Simulation summary

Formula & Symmetry & System & Functional & Remark & Substitution energy [eV] \\
\hline
rhombohedral ordered Ga1.5Al0.5O3 & R3 & silicon substitutional on gallium (Si_Ga) (site 2 of 3), 1 in 12 & SevenNet-0 (machine-learned potential) & - & -1.30 \\
LiSbTe2 & P-421m & Br substituting for Te, 1 in 16 & GGA-PBEsol & doubtful & -0.83 \\
sphalerite-type CdSe & - & aluminum substitutional on cadmium (Al_Cd), 1 in 16 & PET-OMat-S (machine-learned potential) & - & -0.26 \\
trigonal ordered Sn0.25Si0.25Ge0.5 & P3m1 & gallium substitutional on tin (Ga_Sn), 1 in 9 & PET-OMAD-S (machine-learned potential) & - & -0.13 \\
orthorhombic ordered TaAs0.5P0.5 & Imm2 & selenium substitutional on phosphorus (Se_P), 1 in 9 & r²SCAN & doubtful: it includes the strain energy of another functional's geometry & 0.96 \\
monoclinic ordered In0.75Ga0.25N & Cm & cadmium substitutional on gallium (Cd_Ga), under +1.2% of biaxial strain in the (001) plane ({10-11} on the underlying hexagonal axes), 1 in 4 & LDA & doubtful: it includes the strain energy of another functional's geometry & 2.66 \\
InPS4 & I-4 & Si substituting for P, 1 in 5 & r²SCAN+D3(BJ)-ATM & - & 0.07 \\
PdPtSTe & R3m & P substituting for S, 1 in 7 & PET-MAD-S 1.6 (machine-learned potential) & doubtful: it includes the strain energy of another functional's geometry & -0.21 \\
Ge3Si5 & Pm & P substituting for Si (site 1 of 5), 1 in 20 & AM05 & doubtful: it includes the strain energy of another functional's geometry & 0.43 \\
monoclinic BaN2 & C2/c & carbon substitutional on nitrogen (C_N), 1 in 16 & LDA & doubtful: it includes the strain energy of another functional's geometry & 1.33 \\
triclinic ordered Si0.5Ge0.5 & P1 & antimony substitutional on germanium (Sb_Ge) (site 6 of 6), 1 in 24 & LDA & doubtful: it includes the strain energy of another functional's geometry & 0.95 \\
trigonal Al3Cu2 & P-3m1 & gold substitutional on copper (Au_Cu), 1 in 12 & r²SCAN & - & -0.26 \\
monoclinic AlGa2In3N6 & Cm & sulfur substitutional on nitrogen (S_N) (next to 3 Ga and 1 In), 1 in 18 & GGA-PBE & - & 0.53 \\
SrHfSb4 & Aem2 & W substituting for Hf, 1 in 4 & MACE-MPA-0 (machine-learned potential) & - & 2.22 \\
tetragonal NiTiSi2 & P4/mmm & niobium substitutional on titanium (Nb_Ti), 1 in 8 & GGA-PBEsol & - & 0.62 \\
ThCr2Si2-type Ru2BaAs2 & I4/mmm & silicon substitutional on arsenic (Si_As), 1 in 10 & GGA-PBEsol & doubtful: it includes the strain energy of another functional's geometry & 0.06 \\